Calculated properties

| formula | symmetry | system | method | remark | result |
|---|---|---|---|---|---|
| migration of the C atom deeper into tetragonal WSi2 at its Si-terminated (112) surface | - | 1.2 × 10¹⁴ C atoms/cm², from the preferred adsorption site to the preferred site up to 2.15 Å below the surface | BEEF-vdW on rescaled rev-vdW-DF2 geometries | not checked against measurements; a lower route may have been missed | overall electronic energy barrier (w/o ZPVE) 1.25 eV |
| (111)-oriented Si slab terminated with one H per top atom and then given 0.9 F-for-H substitutions per nm² | - | recoil ejection of SiF from the surface, 1.15 nm² cell, 0 K, one simulation of a 8.119 eV kick along the outward normal to the whole SiF unit, which is anchored by 3 Si-Si bonds and whose Si sits 1.63 Å below the top atom | r2SCAN molecular dynamics | - | mag. moment on the SiF (atomic spheres, 119.8 fs) 0.29 Bohr magnetons |
| a-InGaZnO4 with 6.9 OH/nm² | - | reaction O-H* + Si2Cl6 → O-Si(SiCl3)Cl2* + HCl (first ligand exchange; SiCl3 = trichlorosilyl), 1.16 nm² surface cell | r2SCAN+rVV10 | one patch of a glass that a learned potential made | length of the newly formed Si-O bond in the product 1.58 Å |
| H-decorated Σ3 (111)[1-10] STGB of BCC Mo | - | solute in interstitial positions, 2.91 per nm² of boundary area | r2SCAN + Landauer transport | this method missed its lab check on pure metals' clean boundaries | additional specific resistance due to the solute 0.082 fΩ m²; specific resistance 0.865 fΩ m²; average electron reflection coefficient 51.2 %; area-normalized Landauer conductance 0.5912 ×10¹⁵ S/m² |
| the gas-phase dissociative electron attachment e⁻ + InMe(vinyl) → In(vinyl) + CH3⁻ | - | - | CCSD(T)//ωB97X-D3(BJ) | not checked against measurements | thermochemical reaction threshold ΔE(0 K) 0.95 eV |
| non-crystalline Si3N4 with 4.3 surface NH2 and 4.3 surface NH per square nanometer | - | reaction [CHO2]* + MoCl5 → Cl* + [CHO2]MoCl4 at a full inhibitor layer of HCOOH (bound by HCOOH + NH2* → CHO2* + NH3; 4.3 per nm²), less one molecule per cell,, 1.16 nm² supercell, gas pressure 10 Pa | transition-state theory on r2SCAN+rVV10 | not checked against measurements; an unconfirmed saddle; its edge-sharing tetrahedra may be unusually reactive; one patch of a glass that a learned potential made; the separated products may be too high; the slab has a lower form; with estimated vibrations | log10 of the net rate per site in s⁻¹ at 250 °C, for this reaction in the absence of competing ones -5.7; log10 of the net rate per site in s⁻¹ at 400 °C, for this reaction in the absence of competing ones -4.6; log10 of the net rate per site in s⁻¹ at 550 °C, for this reaction in the absence of competing ones -3.8 |
| pristine copper (111) substrate | - | C atom (in C2H6N; bonded to 3 H and N; one of 2 alike) of the adsorbed product of the step Ti(NMe2)4 → Ti(NMe2)3* + NMe2*, adsorption density 1.14 nm⁻² | r2SCAN ΔSCF on r2SCAN+rVV10 geometries | its lab check passed, but had no case like this; the product may have lower forms | C 1s core-level binding energy relative to EF (calibrated against one experimental peak) 285.14 eV |
| alpha-quartz silicon dioxide | P3221, #154 | iron atom occupying a silicon lattice site, charge 0, spin 2, about C2 symmetry, nucleus: Si with 4 O at 1.61 to 1.62 Å, 3.13 Å from the atom with the most spin, mean of 2 alike | PBEsol on HSE06 geometries | the isotropic part lacks core polarization | ²⁹Si a_iso -8.15 MHz; axial component b of the ²⁹Si hyperfine tensor (A∥ = a + 2b) -0.95 MHz |
| breakdown of CH3C(C)CHCCH2 already adsorbed on ruthenium (0001) into CH3C(C)CH* and CH2C* | - | - | optB88-vdW//rev-vdW-DF2 | not checked against measurements | ΔrE for separately adsorbed species -0.14 eV |
| tetragonal YAgSb2 | P4/nmm, #129 | after r2SCAN structural relaxation | PBEsol | - | Sharvin conductance per unit area through the (001) plane 0.150 ×10¹⁵ S/m²; Sharvin conductance per unit area through the (100) plane 0.414 ×10¹⁵ S/m²; Sharvin conductance per unit area through the (110) plane 0.371 ×10¹⁵ S/m²; Sharvin conductance per unit area through the (101) plane 0.393 ×10¹⁵ S/m²; Sharvin conductance per unit area through the (111) plane 0.360 ×10¹⁵ S/m² |
| CHOH(a) → HCO(a) + H(a) on Al3Sc(111)-Al/Sc | - | - | harmonic transition-state theory on optB88-vdW//rev-vdW-DF2 | the same calculation in rev-vdW-DF2 missed its lab check on barriers | log10 of the forward rate coefficient in s⁻¹ at 200 °C 7.3; log10 of the forward rate coefficient in s⁻¹ at 300 °C 8.3; log10 of the forward rate coefficient in s⁻¹ at 400 °C 9.0; lg(k_rev/s⁻¹) at 300 °C, site-normalised, unit coverages 1.2 |
| amorphous mixed oxide of indium, gallium and zinc in the atomic proportions 1:2:1 | - | Zn atom (bonded to 4 O; 3.98 Å from the defect) at an O vacancy (charge 0; the missing O was bonded to 3 In; nearest metals In at 1.8 Å, In at 2.0 Å, In at 2.6 Å, Ga at 3.4 Å and Ga at 4.0 Å) | LAK on r2SCAN geometries | such values missed their lab check; a learned potential made the glass; includes a lasting rearrangement of the glass | C_Q(⁶⁷Zn) -24.7 MHz |
| diamond (carbon) | - | substitutional sulfur atom, neutral, defect concentration 1 × 10²⁰ cm⁻³ | HSE06 (partly with r2SCAN force constants) + T-matrix and Boltzmann transport | the same calculation in r2SCAN missed its lab check; from a small supercell, whose images affect the defect strongly; the force constants are rough | κL (300 K, defect mass perturbation only) 1070 W/(m·K); κ_lat at 300 K with the defect modeled as a pure force-constant perturbation 581 W/(m·K) |
| wurtzite zinc(II) oxide | P63mc, #186 | nitrogen atom occupying an oxygen lattice site, in the q = -1 charge state | r²SCAN | - | on-site IFC of N (softest axis) 18.2 eV/Å²; on-site IFC of N (intermediate axis) 19.2 eV/Å²; on-site force constant of N along the stiffest direction 19.2 eV/Å² |
| amorphous form of In2O3 | - | O atom (neighbours In at 2.08 Å (which has 5 O), In at 2.09 Å (6 O), In at 2.21 Å (5 O); 3.61 Å from the defect) at an O vacancy (charge 0; the missing O was bonded to 3 In; nearest metals In at 1.9 Å, In at 2.4 Å, In at 3.1 Å, In at 3.7 Å and In at 3.8 Å), 1 eV broadening applied, energy calibrant: measured ZnO peak | LAK with a full core hole on r2SCAN geometries | such values missed their lab check; a learned potential made the glass; the structure isn't a minimum in HSE06; it may ionize in a larger cell; includes a lasting rearrangement of the glass | leading-edge position of the O K-edge XAS at σ_abs = 0.25 Mb 531.11 eV; intensity-weighted mean energy of the O K-edge absorption (528–548 eV) 538.21 eV; energy of the 1st of 3 peaks in the oxygen K-edge X-ray absorption spectrum 532.8 eV; O K-edge photoabsorption peak location (no. 2 of 3) 536.9 eV; energy of the 3rd of 3 peaks in the O K-edge XAS spectrum 540.3 eV |
| cyclic CH(CH2CH3)CH2CH2CH2CH2 adsorbed on the Ir(111) surface | - | - | optB88-vdW//rev-vdW-DF2 | the same calculation in rev-vdW-DF2 missed its lab check on binding energies | harmonic-oscillator adsorption free energy at 10 Pa, 200 °C 0.25 eV; harmonic-oscillator adsorption free energy at 10 Pa, 300 °C 0.52 eV; harmonic-oscillator adsorption free energy at 10 Pa, 400 °C 0.78 eV |